At the GGA-PBEsol level, the (110) surface of zinc-blende GaN in F-43m (11.1 Å film) shows an ionization energy of 5.80 eV. Experiment gives GaN (P63mc) an ionisation energy of 7.5 eV (p-type; sum of electron affinity and band gap).
According to GGA-PBE, the (100) α-KHF₂ surface (5.5 Å slab) has an ionization energy of 8.26 eV.
According to GGA-PBEsol, the (010) surface of Nb2O5 in Pmmn (12.9 Å film) has an ionization energy of 5.82 eV. Experimentally, Nb2O5 (phase not stated) has an ionisation energy of 7.79 eV.
According to HSE, the (010) surface of Al4PAs2Sb in Cm (8.1 Å film) has an ionization energy of 5.74 eV.